Calculations on O on N's site with added H near the interface of Al2O3 on GaN(0001) (4.1 Å into the GaN from interface 1, the Ga face, (0001), of GaN against Al2O3) with DFT (r2SCAN) (remark: one site in one model; the passivant doesn't stay bonded at the defect; its depth differs with its charge; the same calculation in HSE06 missed its lab check) yield an ε(+2/0) − E$_{VBM}$, GaN of 1.90 eV.